First-principles data

m-ZrO2, nearest-neighbor Mg_Zr–N_O pair, charge 0, spin 1/2, on the O site with 3 Zr at a mean 2.09 Å, about C1 symmetry, nucleus: Zr with 6 O at 2.11 to 2.22 Å and 1 N at 2.24 Å, 2.24 Å from the atom with the most spin; r2SCAN on HSE06 geometries; ⁹¹Zr nuclear quadrupole coupling constant (NQCC): -22.4 MHz; spin density integrated over the atom's Voronoi cell: -0.009 electrons
surface reaction SiH4_ad → SiH3_ad + H_ad on Si-terminated MoSi2(112) (tetragonal phase) in the presence of 8.1 coadsorbed Cl per nm², 1.24 nm² cell; RPBE//rev-vdW-DF2 (remark: the surface itself rearranges; the layer has a lower arrangement that the search missed; the layer rearranges into a higher form than its reference, and a lower one may exist; may include a further rebuilding of the surface; a lower path, on which other bonds change too, may exist; the reactant is unbound in this method, so this means little); activation energy (E_a) relative to the adsorbed reactant state: 1.86 eV
gas-phase dissociative electron attachment e⁻ + GeMe3(dmp) → GeMe3 + dmp⁻, dmp: 3-dimethylaminopropyl; PBE0-D3(BJ)//ωB97X-D3(BJ) (remark: not checked against measurements); minimum energy thermochemically required for the reaction at 0 K: 3.31 eV
the aqueous cleavage of the Ge-Si bond of Ge(SiH3)3-SiH3 (a cluster model of SiGe) by F⁻ with NH4⁺, 3 further explicit waters, etchant at 1 mol/L, its parts already together, direct path with no adduct; PBE0-D3(BJ)/SMD//B3LYP-D4 (remark: this method missed its lab check; a lower path may exist; ωB97M-V's barriers for Ge and SiGe are far above those from measured etch rates); Gibbs energy of activation at 25 °C taken as the largest increase from the reactants or any preceding minimum: 199.0 kJ mol⁻¹; log₁₀(k_TST/s⁻¹) per bond (25 °C, [preassociated etchant] = 1 M): -22.1
amorphous multicomponent oxide with In, Ga and Zn cations in a mole ratio of 2:1:2, In atom (bonded to 6 O; 3.86 Å from the defect) at an O vacancy holding one H (charge +1; as H on metal; the missing O was bonded to 2 Ga and 1 Zn; nearest metals Ga at 1.7 Å, Zn at 2.1 Å, Ga at 2.8 Å, Zn at 2.9 Å and In at 3.4 Å); r²SCAN (remark: such values missed their lab check, which had only other elements; a learned potential made the glass; includes a lasting rearrangement of the glass); ¹¹⁵In quadrupolar coupling constant C_Q: 202 MHz; quadrupole asymmetry parameter η: 0.68
Rh at the Σ7 (321)[-111] symmetric tilt grain boundary in bcc Mo, one solute atom per 0.93 nm²; r²SCAN (remark: not checked against measurements); surface segregation energy from a substitutional site in bulk Mo, solute at its most stable site on either fracture surface (negative if bound): -1.34 eV
reaction TaCl* → Ta* + Cl* on Si-terminated TaSi2(10-12) precovered with 5.2 Cl per nm², 1.53 nm² cell; harmonic transition-state theory on RPBE//rev-vdW-DF2 (remark: the layer rearranges into a higher form than its reference, and a lower one may exist; the barrier may be too high, as the path starts above the reactants' lowest state; the saddle has no imaginary mode on a rigid slab; the surface itself rearranges; the barrier may be too low, as DFT didn't follow the whole path); base-10 logarithm of the forward reaction rate constant in s⁻¹ at 200 °C: -29.4; base-10 logarithm of the forward reaction rate constant in s⁻¹ at 300 °C: -22.1; base-10 logarithm of the forward reaction rate constant in s⁻¹ at 400 °C: -17.0
tetragonal TiSrO3, Tc_Ti defect, net spin 2 μB at charge +1 and 3 μB at charge 0; HISS (remark: depends on the cell's size; may include a distortion of the host itself; this method missed its lab check); (+/0) thermodynamic transition level above the valence band edge: 1.82 eV; (+/0) thermodynamic transition level below the conduction band edge: 2.24 eV
hydroxylated monoclinic HfO2(001), with 7.6 bridging OH per nm², C atom (in C2H5Zn; bonded to 3 H and C) of the adsorbed product of the step O-H* + ZnEt2 → O-ZnEt* + C2H6, coverage 0.95 per nm²; PBEsol ΔSCF on r2SCAN+rVV10 geometries (remark: not checked against measurements; the product may have lower forms); C 1s core-level shift (CLS) relative to C bonded to 3 H and C in gas-phase ZnEt2: -1.06 eV
HfZrO4 (Pc), Co on Hf's site, polar orthorhombic phase, Hf and Zr in alternate (001) planes, charge -3, spin 1, about C1 symmetry; DD-PBE0 on HSE06 geometries; total spin-up minus spin-down population of the Co atoms: 2.03 electrons; total spin-up minus spin-down population of the Hf atoms: 0.00 electrons; total spin-up minus spin-down population of the O atoms: 0.04 electrons; total spin-up minus spin-down population of the Zr atoms: -0.07 electrons
H-decorated V_N near the interface between Si3N4 and the polar GaN surfaces, 1.4 Å into the GaN from interface 1, the Ga face, (0001), of GaN against Si3N4; HISS (remark: one site in one model; the defect moves or rebonds away from this site; the passivant doesn't stay bonded at the defect; its depth differs with its charge; not checked against measurements); E_b(H) at constant q = -1 (vs. free H atom, E_b > 0 means bound): 2.15 eV; binding energy relative to an isolated H atom with the Fermi level at the conduction band minimum of GaN (positive = bound): 2.27 eV
SiF3-NHSiF3 + H3PO4 reaction in water (Si–N bond breaking, silicon nitride cluster model), 3 further explicit waters, etchant at 1 mol/L, associative path; B3LYP-D4/C-PCM (remark: this method missed its lab check; ωB97M-V's Si-N barriers are far below those from measured etch rates); G(top) − G(bottom) at 25 °C for the two points that set the ωB97M-V barrier: 50.0 kJ mol⁻¹
dissociation of adsorbed AlH(CH3)2 into adsorbed AlH(CH3) and CH3 on Al-terminated Al3Ta(110) with 17.9 preadsorbed Ta atoms per nm², 1.4 nm² cell; RPBE//rev-vdW-DF2 (remark: an adsorbed state may be short-lived; the barrier may be too high, as the path starts above the reactants' lowest state; further bonds break past the saddle); reverse reaction barrier with respect to separately adsorbed products: 0.95 eV
vacant O site near the boundary between non-crystalline La2O3 and non-crystalline SiO2, 2.9 Å into the amorphous La2O3 from interface 2, at a site bonded to 4 La; HISS (remark: one site in one model; includes a wider rearrangement of the stack; the carrier is trapped on other atoms nearby; not converged with the cell's size; a lower structure may be missing; the same calculation in HSE06 missed its lab check); ε(+2/+1) − E_VBM, a-La2O3: 4.34 eV
vapor-phase protolysis MoOCl3 + CH3CH(CH3)OH -> MoO(CH3CH(CH3)O)Cl2 + HCl; ωB97M-V//ωB97X-D3(BJ); Eckart tunneling correction factor for the highest transition state at 100 °C: 1; Eckart tunneling correction factor for the highest transition state at 200 °C: 1; Eckart tunneling correction factor for the highest transition state at 300 °C: 1; Eckart tunneling correction factor for the highest transition state at 400 °C: 1
product complex of the vapor-phase ligand redistribution Mo(CH3)2Cl2 + Al(CH3)3 → Mo(CH3)3Cl + Al(CH3)2Cl, triplet; ωB97X-D3(BJ); entropy change from the isolated reactants at 298 K and 1 bar: -174.3 J/(mol K); Cl–Al bond length (additional bond between the reactants): 2.35 Å; Mayer bond index of the additional Cl–Al bond joining the two reactants: 0.50; sum of Hirshfeld charges on the atoms of the first reactant: 0.07 e; excess of spin-up over spin-down electrons on the first reactant's atoms: 1.94
fluorine interstitial (F_i) in amorphous In-Zn oxide with In:Zn = 5:1, mean over 5 sites with 3 In around the defect's anion, Fermi level at the conduction band minimum, against ½F2; HSE (remark: a learned potential made the glass; not checked against measurements); formation energy of the defect in the -1 charge state: -2.87 eV
Si dangling bond (backed by two N and one O) near the interface of SiO2 on Si3N4, 0.7 Å into the amorphous Si3N4 from interface 2, total charge +1, reaction: Si-H → bare Si + H on a nearby anion; r²SCAN (remark: one path at one site in one model; the reactants have a lower arrangement; not checked against measurements); forward barrier height: 1.74 eV; reaction energy: -0.64 eV
Pb-substituted perovskite SrTiO3 (4 Pb on Sr sites per 8 formula units), one quasi-random cell, stress-free; DFT-LDA (remark: not checked against measurements); total energy relative to the perovskite end members (0.5 SrTiO3 + 0.5 PbTiO3): 15.3 meV per formula unit
amorphous multicomponent oxide with In, Ga and Zn cations in a mole ratio of 1:3:2, Ga atom (bonded to 4 O; 3.83 Å from the defect) at an O vacancy (charge 0; the missing O was bonded to 1 In and 2 Zn; nearest metals Zn at 1.8 Å, In at 1.8 Å, Zn at 1.8 Å, In at 3.4 Å and In at 3.4 Å); r²SCAN (remark: not checked against measurements; a learned potential made the glass; with the core hole its sign may differ); initial-state chemical shift of the Ga 1s binding energy from its mean in the defect-free film: 0.12 eV; Ga 1s binding energy shift in the initial-state approximation, relative to the same atom without the defect: 0.01 eV
amorphous In-Ga-Zn oxide (In:Ga:Zn = 1:2:1), In atom (bonded to 5 O at 2.00 to 2.39 Å), defect-free, quenched sample 5; HSE06 on r2SCAN geometries (remark: such values missed their lab check, which had only other elements; a learned potential made the glass; the sign means little, as η is near 1); ¹¹⁵In quadrupolar coupling constant C_Q: 429 MHz
hexagonal AlTi2C (P63/mmc), Sc_Ti defect; optB86b-vdW on r2SCAN geometries (remark: not checked against measurements); solution energy of Sc relative to bulk Sc and bulk Ti: 0.70 eV
a-Ga2O3, Ga atom (bonded to 5 O at 1.87 to 1.99 Å), defect-free, quenched sample 8; r²SCAN (remark: such values missed their lab check; a learned potential made the glass; the sign means little, as η is near 1); ⁷¹Ga quadrupolar coupling constant C_Q: 21.7 MHz; quadrupole asymmetry parameter η: 0.96
gaseous Ni(CO)3(PMe3), name: tricarbonyl(trimethylphosphine)nickel; binary-encounter-Bethe (BEB) theory on G0W0 levels//ωB97X-D3(BJ) (remark: not checked against measurements); total cross section for ionization by electron impact at 50 eV: 23.4 Å²; total cross section for ionization by electron impact at 70 eV: 25.6 Å²; total cross section for ionization by electron impact at 100 eV: 25.9 Å²; total cross section for ionization by electron impact at 200 eV: 22.0 Å²; total cross section for ionization by electron impact at 500 eV: 13.8 Å²; total cross section for ionization by electron impact at 1000 eV: 8.62 Å²